{"compound": "NaNO2", "space_group": "Imm2", "system": "(110) surface, 11.9 Å film", "method": "r2SCAN", "specific surface energy [J/m2]": 0.17}
{"compound": "trigonal Hg1 Mg1 S4 Zn2", "space_group": "P3m1", "method": "PBEsol", "remark": "without LO-TO splitting", "ω_max(Γ) [cm-1]": 381}
{"compound": "ZrHfO4", "space_group": "Pmmn", "method": "r2SCAN", "volume per atom [Å³ per atom]": 11.1}
{"compound": "monoclinic B2 Mg1 Si2", "space_group": "P2_1/c", "system": "neutral Si vacancy, 30-atom supercell", "method": "r2SCAN", "density of states N(E) averaged over approximately EF ± 0.4 eV [states/eV per atom]": 0.279}
{"compound": "SrH4O3", "space_group": "Pmc21", "system": "sheet, 1 layer", "method": "MACE-MPA-0+D3(BJ) (machine-learned potential)", "E_form [eV per atom]": -1.70}
{"compound": "tetragonal Al1 As1 W1(110)", "space_group": "I4mm", "system": "film 11.6 angstroms in thickness", "method": "rSCAN", "remark": "doubtful: it includes the strain energy of another functional's geometry", "specific surface energy [J/m2]": 1.85}
{"compound": "tetragonal Al4 Ni1 Zn1(100)", "space_group": "I422", "system": "film 12.1 angstroms in thickness", "method": "r2SCAN", "density of states N(E) averaged over approximately EF ± 0.2 eV [states/eV per atom]": 0.410}
{"compound": "GaAlN2", "space_group": "Pmn21", "system": "C substituting for N (next to 1 Al and 3 Ga), 1 in 16", "method": "PBEsol", "remark": "doubtful: the moment doesn't fit the electron count, so bands are partly filled on this k-mesh", "total magnetization of the cell [Bohr magnetons]": 0.795, "largest local magnetic moment (spin contribution) [Bohr magnetons]": 0.181}
{"compound": "hexagonal Bi2 Tl1", "space_group": "P6/mmm", "system": "Ag on the Tl site, 1/12 substitution", "method": "SevenNet-l3i5 (machine-learned potential)", "substitutional energy [eV]": 0.55}
{"compound": "Ga3 Zr1", "system": "slab cut parallel to the (100) plane, thickness ≈ 10 Å, Cd substituted for the outermost Ga", "method": "PBE", "density of states N(E) averaged over approximately EF ± 0.2 eV [states/eV per atom]": 0.647}
{"compound": "bixbyite In2O3", "space_group": "Ia-3", "system": "neutral In vacancy (site 2 of 2), 40-atom cell", "method": "LDA", "total magnetization of the cell [Bohr magnetons]": 3, "largest local magnetic moment (spin contribution) [Bohr magnetons]": 0.346}
{"compound": "thortveitite (scandium disilicate)", "space_group": "C2/m", "system": "(110) surface plane, film 10.1 angstroms in thickness", "method": "LDA", "ionization energy [eV]": 7.52}
{"compound": "orthorhombic dinickel germanide(001)", "system": "film 14.5 angstroms in thickness", "method": "LDA", "remark": "doubtful: it includes the strain energy of another functional's geometry", "specific surface energy [J/m2]": 2.37}
{"compound": "rhombohedral Al4 Ga1 N5", "space_group": "R3m", "system": "In on the Ga site, 1/4 substitution", "method": "PET-OMat-S (machine-learned potential)", "substitutional energy [eV]": 1.87}
{"compound": "rhombohedral Cd1 Mg1 Se5 Zn3(11-20)", "space_group": "R3m", "system": "film 8.2 angstroms in thickness", "method": "WC", "remark": "doubtful: it includes the strain energy of another functional's geometry", "specific surface energy [J/m2]": 0.34}
{"compound": "monoclinic Ge1 S1 Se1", "space_group": "Cc", "method": "PBEsol", "K0 [GPa]": 20}
{"compound": "trigonal Mg2 S3 Sn1(10-10)", "space_group": "P-3m1", "system": "film 6.6 angstroms in thickness", "method": "PBEsol", "ionization energy [eV]": 5.70}
{"compound": "trigonal Li1 Na1 S2", "space_group": "P3m1", "method": "revPBE", "hole effective mass (harmonic mean over directions) [m_e]": 1.732}
{"compound": "HfMoN2", "space_group": "P-6m2", "system": "neutral Mo vacancy, 32-atom cell, from the pure elements", "method": "PET-OMat-S (machine-learned potential)", "ΔEf [eV]": -0.22}
{"compound": "Ti4PtAl7", "space_group": "Pmmm", "system": "neutral Al vacancy (site 2 of 5), 24-atom cell", "method": "PBE", "density of states N(E) averaged over approximately EF ± 0.4 eV [states/eV per atom]": 0.661}
{"compound": "tetragonal Cu2 Hf1 Si4 Zr1", "space_group": "P4mm", "system": "Ga on the Si site (site 1 of 3), 1/16 substitution", "method": "PBE", "unit-cell parameter a [angstrom]": 3.712, "unit cell dimension c [angstrom]": 9.026, "doped-site bond distance d_avg, averaged over the 4 nearest neighbours [angstrom]": 2.500, "change in average atomic volume [%]": 0.578}
{"compound": "monoclinic Al2 As2 Cs2 O7", "space_group": "C2", "method": "PBE0@PBE", "computed largest spacing between adjacent energy levels near the Fermi level [eV]": 5.583, "computed highest occupied to lowest unoccupied eigenvalue gap [eV]": 5.583}
{"compound": "Sc2InAl2N5", "space_group": "R-3m", "method": "PET-OMat-S (machine-learned potential)", "E_form [eV per atom]": -1.12}
{"compound": "rhombohedral Ba1 F1 N1 Sr1(11-20)", "space_group": "R3m", "system": "film 7.7 angstroms in thickness", "method": "PBEsol", "average nearest-neighbor distance ⟨dNN⟩ [angstrom]": 2.425, "z_max − z_min of the slab's atomic positions [angstrom]": 6.085, "minimum nearest-neighbour distance [angstrom]": 2.377}
{"compound": "CdMn3Te4", "space_group": "P-3m1", "method": "PBE", "remark": "not the ground state", "E_form [eV per atom]": -0.10}
{"compound": "Bi3SbTe6", "space_group": "Cm", "system": "sheet, 2 layers", "method": "PBE+D3", "remark": "doubtful", "CBM depth below vacuum [eV]": 4.46}
{"compound": "AuCuSn2", "space_group": "P-6m2", "system": "Pb substituting for Sn (next to 6 Au), 1 in 16", "method": "rev-vdW-DF2", "remark": "doubtful: it includes the strain energy of another functional's geometry", "substitutional energy [eV]": 0.22}
{"compound": "hexagonal Ga4 Li1 Y1", "space_group": "P-6m2", "system": "neutral Y vacancy, 36-atom supercell", "method": "PBE", "average nearest-neighbor outward relaxation at the defect site [angstrom]": -0.119, "largest host-atom relaxation distance [angstrom]": 0.252}
{"compound": "orthorhombic Ge2 Hf1 Pt1", "space_group": "Pmn2_1", "method": "PBEsol", "volume per atom [Å³ per atom]": 17.5}
{"compound": "orthorhombic Ge1 Pd2 Si1(100)", "space_group": "Pmn2_1", "system": "film 5.2 angstroms in thickness", "method": "LDA", "density of states N(E) averaged over approximately EF ± 0.2 eV [states/eV per atom]": 0.371}
{"compound": "GeCr2SiTe6", "space_group": "R3", "system": "sheet, 4 layers", "method": "vdW-DF2", "largest local magnetic moment (spin contribution) [Bohr magnetons]": 3.297}
{"compound": "rhombohedral Cd5 S4 Se1(11-20)", "space_group": "R3m", "system": "film 8.5 angstroms in thickness", "method": "PBE", "ionization energy [eV]": 5.95}